Relaxed structures from a DFT study of the reaction O-H* + ZrCp(NMe2)3 → O-Zr(C5H5)(NMe2)2* + HNMe2 (first ligand exchange) on chlorinated α-Al2O3(0001), with 5.1 terminal Cl and 5.1 bridging OH per nm²

They can include metastable forms and reference structures, such as a clean host or a free molecule. Learned potentials proposed many of the starting structures, and made any amorphous part.

A slab (Al56C9Cl14H30N2O84Zr), relaxed in r2SCAN+rVV10 with the first 49 atoms held:
196
Lattice="12.5758 0 0 -6.2879 10.891 0 0 0 32.5" pbc="T T F"
Cl 7.958 1.451 6
Cl 3.473 2.996 6
Cl -1.035 4.543 6
Cl 7.07 6.114 6
Cl 2.557 7.667 6
Cl -1.926 9.218 6
Cl 6.163 10.778 6.001
H 1.761 1.189 7.833
H 9.84 2.75 7.829
H 5.354 4.301 7.833
H 0.86 5.86 7.831
H -3.632 7.416 7.831
H 4.453 8.972 7.831
H -0.038 10.528 7.832
Al 7.937 1.525 8.087
Al 3.446 3.079 8.087
Al -1.046 4.635 8.087
Al 7.04 6.192 8.087
Al 2.547 7.748 8.087
Al -1.944 9.303 8.087
Al 6.141 10.86 8.087
O 1.212 1.088 8.631
O 9.296 2.645 8.631
O 4.805 4.2 8.631
O 0.312 5.756 8.629
O -4.177 7.312 8.631
O 3.905 8.868 8.629
O -0.585 10.424 8.63
O 10.987 0.624 8.8
O 3.785 1.535 8.829
O 6.496 2.179 8.801
O -0.706 3.09 8.828
O 2.005 3.735 8.8
O 7.377 4.646 8.828
O -2.487 5.291 8.801
O 2.886 6.202 8.827
O 5.598 6.847 8.8
O -1.605 7.758 8.828
O 1.106 8.403 8.801
O 6.479 9.314 8.828
O -3.385 9.959 8.801
O 1.988 10.87 8.827
Al 5.338 1.126 9.641
Al 0.847 2.682 9.64
Al 8.931 4.238 9.641
Al 4.44 5.794 9.639
Al -0.051 7.349 9.64
Al -4.543 8.906 9.641
Al 3.542 10.462 9.64
Al 2.738 0.52 9.996
Al 10.819 2.08 9.981
Al 6.321 3.639 9.988
Al 1.838 5.185 9.983
Al -2.66 6.746 9.983
Al 5.43 8.298 9.988
Al 0.937 9.854 9.982
O 4.313 0.078 10.904
O 6.74 0.548 10.912
O 9.601 0.955 10.913
O -0.185 1.636 10.876
O 2.26 2.103 10.918
O 5.123 2.515 10.94
O 7.885 3.196 10.877
O 10.335 3.669 10.892
O 0.626 4.074 10.917
O 3.413 4.741 10.883
O 5.846 5.214 10.917
O 8.704 5.64 10.921
O -1.089 6.306 10.877
O 1.352 6.758 10.89
O 4.224 7.181 10.91
O 7.005 7.862 10.884
O -3.133 8.333 10.923
O -0.278 8.753 10.923
O 2.501 9.418 10.886
O 4.948 9.886 10.902
O -4.758 10.303 10.93
Al 12.556 0.006 11.731
Al 8.063 1.563 11.689
Al 3.586 3.12 11.746
Al -0.917 4.665 11.732
Al 2.693 7.755 11.728
Al 7.168 6.231 11.752
Al -1.811 9.33 11.753
Al 0.915 2.597 12.239
Al 8.99 4.181 12.239
Al -0.008 7.229 12.217
Al 3.597 10.364 12.242
Al 5.405 1.035 12.277
Al 4.522 5.68 12.267
Al -4.465 8.823 12.255
O 9.223 2.519 12.992
O -0.622 3.192 13.047
O 1.333 8.202 12.997
O 3.792 8.72 13.043
O 8.304 0.107 13.086
O 11.207 0.491 13.056
O 1.072 0.967 13.103
O 3.86 1.632 13.092
O 6.713 2.01 13.141
O 2.238 3.614 13.065
O 4.701 4.06 13.147
O 7.453 4.758 13.064
O -2.255 5.18 13.054
O 0.182 5.622 13.08
O 2.983 6.297 13.064
O 5.835 6.723 13.078
O 8.281 7.205 13.121
O -1.506 7.89 13.071
O 6.566 9.418 13.055
O -3.125 9.862 13.098
O -0.643 10.337 13.19
Al 0.957 9.681 13.916
Al 2.63 0.548 14.016
Al 10.763 2.082 13.989
Al 1.747 5.214 13.987
Al -2.722 6.761 14.036
Al 5.342 8.307 13.975
Al 8.214 1.667 14.219
Al 6.296 3.609 14.174
Al 3.613 3.057 14.329
Al -0.874 4.601 14.33
Al 7.243 6.144 14.348
Al 6.319 10.8 14.333
Al 2.75 7.748 14.367
Al -1.718 9.32 14.378
O 9.613 1.063 15.116
O 10.534 3.534 15.142
O 0.687 4.191 15.143
O 2.306 9.35 15.146
O 2.436 2.012 15.197
O 5.114 2.641 15.248
O 7.732 3.029 15.233
O 6.07 5.133 15.234
O 8.785 5.727 15.169
O 1.583 6.664 15.169
O 4.3 7.315 15.165
O -2.886 8.246 15.198
O -0.176 8.917 15.19
O 5.147 9.757 15.157
O -4.695 10.411 15.162
O -0.37 1.495 15.321
O 3.248 4.65 15.348
O -1.213 6.216 15.3
O 6.876 7.755 15.365
O 4.223 0 15.516
Al 9.01 4.098 15.845
Al 3.606 10.338 15.771
Al 0.96 2.643 15.891
Al 4.603 5.765 15.893
Al 0.172 7.352 15.902
Al -4.347 8.864 15.895
H 11.672 1.354 16.128
H 2.668 4.573 16.124
H -1.71 6.051 16.123
H 6.289 7.665 16.134
H -2.665 10.607 16.231
Al 5.053 1.414 16.436
H 7.322 0.937 17.369
O 6.368 0.963 17.5
Cl 9.218 4.248 17.945
Cl 3.743 10.674 17.864
Cl 0.561 2.738 17.954
Cl 4.45 5.859 17.99
Cl -0.092 7.022 17.962
Cl -4.274 9.011 17.992
Cl 3.687 1.72 18.058
H 1.571 9.386 18.791
H 6.535 4.034 18.881
H -0.162 9.619 19.048
C 0.815 9.58 19.559
C 6.373 3.545 19.829
Zr 5.791 1.091 19.874
H 4.184 3.804 20.156
H 0.768 8.707 20.221
N 1.083 10.806 20.289
H 8.406 2.836 20.357
C 5.132 3.427 20.509
H 3.126 10.338 20.468
H -4.121 10.85 20.485
H 2.848 1.581 20.587
C 7.362 2.927 20.618
N 4.264 0.012 20.741
C 2.941 0.566 20.974
H -2.623 8.897 21.007
C 2.293 10.71 21.072
H -0.915 9.212 21.347
C -1.917 9.627 21.426
H 8.861 0.789 21.476
C 5.356 2.732 21.715
C 6.731 2.404 21.776
H 2.156 10.011 21.909
H 2.71 0.595 22.049
H 4.609 2.468 22.448
H -2.153 9.732 22.495
H 7.21 1.859 22.575

A slab (Al56C9Cl14H30N2O84Zr), relaxed in r2SCAN+rVV10 with the first 49 atoms held:
196
Lattice="12.5758 0 0 -6.2879 10.891 0 0 0 32.5" pbc="T T F"
Cl 7.958 1.451 6
Cl 3.473 2.996 6
Cl -1.035 4.543 6
Cl 7.07 6.114 6
Cl 2.557 7.667 6
Cl -1.926 9.218 6
Cl 6.163 10.778 6.001
H 1.761 1.189 7.833
H 9.84 2.75 7.829
H 5.354 4.301 7.833
H 0.86 5.86 7.831
H -3.632 7.416 7.831
H 4.453 8.972 7.831
H -0.038 10.528 7.832
Al 7.937 1.525 8.087
Al 3.446 3.079 8.087
Al -1.046 4.635 8.087
Al 7.04 6.192 8.087
Al 2.547 7.748 8.087
Al -1.944 9.303 8.087
Al 6.141 10.86 8.087
O 1.212 1.088 8.631
O 9.296 2.645 8.631
O 4.805 4.2 8.631
O 0.312 5.756 8.629
O -4.177 7.312 8.631
O 3.905 8.868 8.629
O -0.585 10.424 8.63
O 10.987 0.624 8.8
O 3.785 1.535 8.829
O 6.496 2.179 8.801
O -0.706 3.09 8.828
O 2.005 3.735 8.8
O 7.377 4.646 8.828
O -2.487 5.291 8.801
O 2.886 6.202 8.827
O 5.598 6.847 8.8
O -1.605 7.758 8.828
O 1.106 8.403 8.801
O 6.479 9.314 8.828
O -3.385 9.959 8.801
O 1.988 10.87 8.827
Al 5.338 1.126 9.641
Al 0.847 2.682 9.64
Al 8.931 4.238 9.641
Al 4.44 5.794 9.639
Al -0.051 7.349 9.64
Al -4.543 8.906 9.641
Al 3.542 10.462 9.64
Al 2.738 0.52 9.995
Al 10.819 2.08 9.981
Al 6.321 3.639 9.988
Al 1.838 5.185 9.983
Al -2.66 6.746 9.982
Al 5.43 8.298 9.988
Al 0.937 9.854 9.982
O 4.313 0.078 10.904
O 6.741 0.548 10.913
O 9.601 0.955 10.913
O -0.185 1.636 10.876
O 2.26 2.103 10.919
O 5.123 2.515 10.94
O 7.884 3.195 10.878
O 10.335 3.669 10.892
O 0.625 4.074 10.917
O 3.413 4.741 10.884
O 5.846 5.214 10.917
O 8.704 5.64 10.921
O -1.089 6.306 10.877
O 1.352 6.758 10.89
O 4.224 7.181 10.91
O 7.005 7.862 10.884
O -3.133 8.332 10.923
O -0.278 8.753 10.923
O 2.502 9.418 10.886
O 4.948 9.886 10.903
O -4.758 10.303 10.93
Al 12.556 0.006 11.732
Al 8.064 1.563 11.689
Al 3.586 3.119 11.746
Al -0.918 4.665 11.731
Al 2.693 7.756 11.728
Al 7.167 6.231 11.751
Al -1.81 9.33 11.752
Al 0.915 2.597 12.239
Al 8.99 4.182 12.239
Al -0.008 7.229 12.217
Al 3.597 10.365 12.242
Al 5.404 1.035 12.277
Al 4.521 5.68 12.267
Al -4.465 8.823 12.254
O 9.223 2.519 12.992
O -0.622 3.191 13.047
O 1.333 8.203 12.998
O 3.793 8.72 13.043
O 8.304 0.107 13.086
O 11.207 0.491 13.057
O 1.073 0.967 13.104
O 3.86 1.633 13.092
O 6.712 2.009 13.143
O 2.237 3.614 13.064
O 4.7 4.06 13.147
O 7.452 4.757 13.064
O -2.255 5.18 13.054
O 0.182 5.622 13.079
O 2.983 6.297 13.064
O 5.834 6.723 13.077
O 8.281 7.205 13.12
O -1.506 7.889 13.071
O 6.567 9.419 13.055
O -3.125 9.862 13.097
O -0.643 10.336 13.188
Al 0.957 9.681 13.917
Al 2.631 0.548 14.015
Al 10.762 2.082 13.99
Al 1.746 5.215 13.986
Al -2.723 6.761 14.036
Al 5.342 8.307 13.975
Al 8.213 1.667 14.219
Al 6.295 3.61 14.175
Al 3.611 3.058 14.329
Al -0.874 4.601 14.329
Al 7.242 6.144 14.347
Al 6.32 10.8 14.334
Al 2.75 7.749 14.368
Al -1.718 9.319 14.376
O 9.612 1.064 15.116
O 10.534 3.534 15.143
O 0.686 4.191 15.142
O 2.307 9.351 15.148
O 2.435 2.012 15.197
O 7.732 3.028 15.234
O 6.07 5.133 15.235
O 8.784 5.727 15.169
O 1.582 6.664 15.17
O 4.3 7.315 15.166
O -2.886 8.245 15.198
O -0.177 8.918 15.189
O 5.148 9.757 15.155
O -4.693 10.411 15.165
O -0.369 1.494 15.325
O 5.111 2.644 15.251
O 3.246 4.651 15.347
O -1.213 6.216 15.3
O 6.875 7.755 15.362
O 4.222 0.001 15.508
Al 9.009 4.098 15.844
Al 3.607 10.339 15.771
Al 0.961 2.645 15.891
Al 4.601 5.765 15.892
Al 0.171 7.353 15.902
Al -4.347 8.861 15.896
H 11.673 1.349 16.131
H 2.665 4.576 16.122
H -1.71 6.052 16.123
H 6.288 7.667 16.131
H -2.674 10.618 16.219
Al 5.053 1.412 16.433
H 7.333 1.005 17.354
O 6.379 0.972 17.487
Cl 9.216 4.248 17.944
Cl 3.77 10.685 17.861
Cl 0.574 2.749 17.956
Cl 4.44 5.853 17.989
Cl -0.094 7.026 17.962
Cl -4.285 8.99 17.993
Cl 3.682 1.67 18.06
H 1.594 9.397 18.777
H 6.524 4.024 18.862
H -0.139 9.62 19.041
C 0.84 9.584 19.549
C 6.365 3.537 19.812
Zr 5.8 1.079 19.869
H 4.174 3.782 20.137
H 0.8 8.71 20.208
H 8.403 2.846 20.344
N 1.104 10.81 20.28
C 5.124 3.413 20.492
H 3.148 10.351 20.462
H -4.092 10.776 20.539
H 2.846 1.523 20.581
C 7.359 2.93 20.604
N -1.993 10.877 20.756
C 2.965 0.522 20.995
H -2.549 8.862 21.053
C 2.313 10.721 21.064
H -0.847 9.22 21.383
H 8.877 0.803 21.466
C -1.857 9.614 21.458
C 5.354 2.724 21.701
C 6.731 2.406 21.763
H 2.179 10.024 21.903
H 2.752 0.578 22.073
H 4.609 2.459 22.435
H -2.092 9.731 22.526
H 7.214 1.869 22.565

A slab (Al56C9Cl14H30N2O84Zr), relaxed in r2SCAN+rVV10 with the first 49 atoms held:
196
Lattice="12.5758 0 0 -6.2879 10.891 0 0 0 32.5" pbc="T T F"
Cl 7.958 1.451 6
Cl 3.473 2.996 6
Cl -1.035 4.543 6
Cl 7.07 6.114 6
Cl 2.557 7.667 6
Cl -1.926 9.218 6
Cl 6.163 10.778 6.001
H 1.761 1.189 7.833
H 9.84 2.75 7.829
H 5.354 4.301 7.833
H 0.86 5.86 7.831
H -3.632 7.416 7.831
H 4.453 8.972 7.831
H -0.038 10.528 7.832
Al 7.937 1.525 8.087
Al 3.446 3.079 8.087
Al -1.046 4.635 8.087
Al 7.04 6.192 8.087
Al 2.547 7.748 8.087
Al -1.944 9.303 8.087
Al 6.141 10.86 8.087
O 1.212 1.088 8.631
O 9.296 2.645 8.631
O 4.805 4.2 8.631
O 0.312 5.756 8.629
O -4.177 7.312 8.631
O 3.905 8.868 8.629
O -0.585 10.424 8.63
O 10.987 0.624 8.8
O 3.785 1.535 8.829
O 6.496 2.179 8.801
O -0.706 3.09 8.828
O 2.005 3.735 8.8
O 7.377 4.646 8.828
O -2.487 5.291 8.801
O 2.886 6.202 8.827
O 5.598 6.847 8.8
O -1.605 7.758 8.828
O 1.106 8.403 8.801
O 6.479 9.314 8.828
O -3.385 9.959 8.801
O 1.988 10.87 8.827
Al 5.338 1.126 9.641
Al 0.847 2.682 9.64
Al 8.931 4.238 9.641
Al 4.44 5.794 9.639
Al -0.051 7.349 9.64
Al -4.543 8.906 9.641
Al 3.542 10.462 9.64
Al 2.738 0.521 9.996
Al 10.819 2.08 9.981
Al 6.321 3.639 9.989
Al 1.838 5.184 9.982
Al -2.66 6.747 9.984
Al 5.43 8.298 9.987
Al 0.935 9.854 9.98
O 4.311 0.079 10.905
O 6.74 0.548 10.911
O 9.602 0.957 10.912
O -0.186 1.637 10.877
O 2.259 2.102 10.919
O 5.123 2.516 10.941
O 7.885 3.196 10.879
O 10.336 3.671 10.896
O 0.625 4.074 10.918
O 3.414 4.739 10.883
O 5.847 5.212 10.916
O 8.705 5.64 10.924
O -1.092 6.306 10.88
O 1.35 6.755 10.885
O 4.225 7.18 10.905
O 7.006 7.862 10.884
O -3.132 8.334 10.927
O -0.281 8.752 10.923
O 2.502 9.418 10.882
O 4.95 9.887 10.901
O -4.757 10.303 10.93
Al 12.556 0.007 11.731
Al 8.064 1.563 11.688
Al 3.585 3.119 11.748
Al -0.916 4.665 11.738
Al 2.692 7.754 11.718
Al 7.167 6.231 11.751
Al -1.808 9.334 11.759
Al 0.914 2.599 12.24
Al 8.992 4.183 12.243
Al -0.013 7.227 12.217
Al 3.599 10.364 12.239
Al 5.404 1.038 12.274
Al 4.523 5.677 12.266
Al -4.464 8.823 12.255
O 9.227 2.52 12.996
O 1.331 8.2 12.982
O 3.797 8.718 13.03
O 8.306 0.111 13.078
O 11.205 0.492 13.057
O 1.07 0.967 13.102
O 3.862 1.635 13.092
O 6.713 2.009 13.142
O -0.622 3.195 13.053
O 2.238 3.613 13.064
O 7.456 4.758 13.069
O -2.255 5.184 13.068
O 0.179 5.621 13.083
O 2.982 6.294 13.054
O 5.836 6.72 13.07
O 8.285 7.207 13.126
O -1.509 7.892 13.081
O 6.568 9.421 13.056
O -3.127 9.865 13.106
O 4.703 4.059 13.151
O -0.648 10.336 13.179
Al 0.953 9.679 13.895
Al 2.627 0.555 14.009
Al 10.764 2.083 13.993
Al 1.748 5.211 13.984
Al -2.721 6.769 14.046
Al 5.344 8.306 13.971
Al 8.216 1.663 14.218
Al 6.294 3.607 14.18
Al 3.618 3.053 14.337
Al -0.873 4.608 14.342
Al 7.242 6.142 14.347
Al 2.749 7.744 14.347
Al 6.317 10.802 14.334
Al -1.721 9.333 14.39
O 9.612 1.059 15.129
O 0.689 4.192 15.149
O 4.297 7.317 15.148
O 2.299 9.343 15.105
O 2.431 2.012 15.189
O 7.732 3.026 15.228
O -2.041 3.538 15.155
O 6.069 5.136 15.242
O 8.786 5.733 15.184
O 1.585 6.662 15.156
O -2.886 8.256 15.222
O -0.174 8.929 15.181
O 5.146 9.761 15.159
O -4.69 10.419 15.17
O -0.37 1.5 15.314
O 5.117 2.64 15.263
O 3.248 4.649 15.342
O -1.196 6.23 15.333
O 6.861 7.756 15.33
O 4.249 0.016 15.528
Al 9.001 4.095 15.844
Al 3.588 10.315 15.76
Al 0.964 2.643 15.894
Al 4.595 5.774 15.888
Al 0.199 7.378 15.906
Al -4.368 8.86 15.888
H 11.668 1.367 16.118
H 2.67 4.58 16.121
H -1.711 6.07 16.145
H 6.294 7.67 16.115
H -2.688 10.677 16.216
Al 5.074 1.436 16.485
H 7.39 0.965 17.285
O 6.464 1.083 17.534
Cl 3.517 10.469 17.862
Cl 0.527 2.716 17.953
Cl 9.13 4.171 17.96
Cl 4.358 5.919 17.973
Cl 0.071 7.183 17.993
Cl -4.53 8.882 17.986
Cl 3.679 1.682 18.064
H -2.056 9.63 18.842
H 5.958 4.213 19.079
H -0.308 9.811 19.066
C -1.271 9.722 19.602
Zr 6.264 1.181 19.911
C 6.003 3.67 20.009
H 9.357 1.785 20.097
H -1.205 8.771 20.143
H 10.084 0.229 20.448
H 8.184 3.63 20.429
H -3.591 10.751 20.354
N 7.981 0.219 20.478
H 3.865 3.238 20.455
H 2.483 9.156 20.505
N -1.499 10.848 20.489
C 9.252 0.889 20.709
C 4.903 3.17 20.743
C 7.184 3.363 20.729
H 0.788 9.269 21.001
C 1.751 9.771 21.044
C -2.798 10.795 21.113
H 3.322 0.785 21.729
H -2.897 9.903 21.745
H 9.372 1.164 21.767
C 5.41 2.521 21.891
C 6.818 2.647 21.887
H 2.061 9.808 22.098
H 7.491 2.252 22.632
H 4.832 2.018 22.65

A slab (Al56C9Cl14H30N2O84Zr), relaxed in r2SCAN+rVV10 with the first 49 atoms held:
196
Lattice="12.5758 0 0 -6.2879 10.891 0 0 0 32.5" pbc="T T F"
Cl 7.958 1.451 6
Cl 3.473 2.996 6
Cl -1.035 4.543 6
Cl 7.07 6.114 6
Cl 2.557 7.667 6
Cl -1.926 9.218 6
Cl 6.163 10.778 6.001
H 1.761 1.189 7.833
H 9.84 2.75 7.829
H 5.354 4.301 7.833
H 0.86 5.86 7.831
H -3.632 7.416 7.831
H 4.453 8.972 7.831
H -0.038 10.528 7.832
Al 7.937 1.525 8.087
Al 3.446 3.079 8.087
Al -1.046 4.635 8.087
Al 7.04 6.192 8.087
Al 2.547 7.748 8.087
Al -1.944 9.303 8.087
Al 6.141 10.86 8.087
O 1.212 1.088 8.631
O 9.296 2.645 8.631
O 4.805 4.2 8.631
O 0.312 5.756 8.629
O -4.177 7.312 8.631
O 3.905 8.868 8.629
O -0.585 10.424 8.63
O 10.987 0.624 8.8
O 3.785 1.535 8.829
O 6.496 2.179 8.801
O -0.706 3.09 8.828
O 2.005 3.735 8.8
O 7.378 4.646 8.828
O -2.487 5.291 8.801
O 2.886 6.202 8.827
O 5.598 6.847 8.8
O -1.605 7.758 8.828
O 1.106 8.403 8.801
O 6.479 9.314 8.828
O -3.385 9.958 8.801
O 1.988 10.87 8.827
Al 5.338 1.126 9.641
Al 0.847 2.682 9.64
Al 8.931 4.238 9.641
Al 4.44 5.794 9.639
Al -0.051 7.35 9.64
Al -4.543 8.906 9.64
Al 3.542 10.462 9.64
Al 2.738 0.52 9.995
Al 10.819 2.08 9.981
Al 6.321 3.639 9.988
Al 1.838 5.185 9.983
Al -2.66 6.746 9.982
Al 5.43 8.298 9.988
Al 0.937 9.854 9.982
O 4.313 0.078 10.904
O 6.74 0.548 10.912
O 9.601 0.955 10.913
O -0.185 1.636 10.876
O 2.26 2.103 10.918
O 5.123 2.515 10.94
O 7.884 3.195 10.878
O 10.335 3.669 10.892
O 0.625 4.074 10.917
O 3.413 4.741 10.883
O 5.846 5.214 10.917
O 8.704 5.639 10.922
O -1.089 6.306 10.877
O 1.352 6.758 10.89
O 4.224 7.181 10.909
O 7.005 7.861 10.883
O -3.133 8.332 10.923
O -0.278 8.752 10.923
O 2.502 9.418 10.887
O 4.948 9.886 10.903
O -4.757 10.303 10.929
Al 12.556 0.006 11.732
Al 8.063 1.563 11.688
Al 3.586 3.119 11.745
Al -0.918 4.665 11.732
Al 2.693 7.756 11.728
Al 7.167 6.231 11.751
Al -1.81 9.331 11.752
Al 0.914 2.597 12.239
Al 8.99 4.181 12.239
Al -0.007 7.23 12.217
Al 3.598 10.365 12.243
Al 5.404 1.034 12.277
Al 4.521 5.68 12.267
Al -4.464 8.822 12.254
O 9.221 2.519 12.993
O -0.623 3.191 13.048
O 1.333 8.203 12.999
O 3.792 8.72 13.042
O 8.304 0.106 13.086
O 11.207 0.492 13.057
O 1.073 0.968 13.104
O 3.86 1.633 13.092
O 6.71 2.009 13.143
O 2.237 3.614 13.064
O 4.699 4.061 13.146
O 7.453 4.757 13.065
O -2.256 5.18 13.055
O 0.181 5.622 13.079
O 2.982 6.298 13.064
O 5.835 6.723 13.076
O 8.282 7.204 13.121
O -1.506 7.889 13.071
O 6.568 9.419 13.052
O -3.125 9.862 13.097
O -0.643 10.335 13.187
Al 0.957 9.681 13.918
Al 2.631 0.548 14.016
Al 10.761 2.081 13.993
Al 1.745 5.216 13.986
Al -2.723 6.761 14.036
Al 5.343 8.306 13.973
Al 8.211 1.665 14.219
Al 6.293 3.609 14.174
Al 3.608 3.06 14.327
Al -0.875 4.601 14.329
Al 7.243 6.143 14.348
Al 6.321 10.801 14.333
Al 2.75 7.749 14.369
Al -1.718 9.319 14.375
O 9.609 1.064 15.118
O 10.534 3.534 15.144
O 0.685 4.191 15.14
O 5.149 9.755 15.148
O 2.435 2.012 15.197
O 7.728 3.025 15.234
O 6.07 5.133 15.235
O 8.785 5.726 15.173
O 1.581 6.665 15.17
O 4.301 7.314 15.165
O -2.885 8.246 15.199
O -0.176 8.918 15.189
O 2.309 9.351 15.151
O -4.693 10.411 15.165
O -0.37 1.493 15.328
O 5.104 2.65 15.252
O 3.243 4.653 15.346
O -1.212 6.217 15.3
O 6.874 7.754 15.358
O 4.225 0 15.506
Al 9.007 4.095 15.844
Al 3.612 10.339 15.772
Al 0.959 2.645 15.89
Al 4.601 5.765 15.892
Al 0.171 7.355 15.902
Al -4.349 8.861 15.895
H 11.677 1.34 16.137
H 2.661 4.579 16.121
H -1.711 6.054 16.122
H 6.288 7.667 16.128
H -2.665 10.612 16.22
Al 5.044 1.418 16.433
H 7.329 1.159 17.342
O 6.387 1.009 17.479
Cl 9.192 4.205 17.948
Cl 3.846 10.689 17.855
Cl 0.58 2.761 17.956
Cl 4.442 5.853 17.989
Cl -0.099 7.037 17.964
Cl -4.308 8.973 17.993
Cl 3.666 1.624 18.062
H 1.645 9.453 18.745
H 6.504 4.033 18.886
H -0.091 9.638 19.009
C 0.888 9.614 19.518
C 6.335 3.538 19.83
Zr 5.799 1.07 19.867
H 4.136 3.754 20.119
H 0.862 8.728 20.164
N 1.124 10.832 20.271
H 8.372 2.871 20.395
H 3.19 10.467 20.442
C 5.084 3.395 20.489
H -4.072 10.701 20.517
H 2.839 1.457 20.592
C 7.322 2.939 20.636
N -1.975 10.833 20.741
C 2.974 0.45 20.987
H -2.504 8.807 21.008
C 2.333 10.757 21.057
H -0.805 9.179 21.332
C -1.819 9.56 21.422
H 8.843 0.825 21.52
C 5.302 2.702 21.697
C 6.682 2.401 21.782
H 2.229 10.005 21.852
H 2.758 0.483 22.066
H 4.548 2.424 22.417
H -2.048 9.655 22.493
H 7.157 1.866 22.589
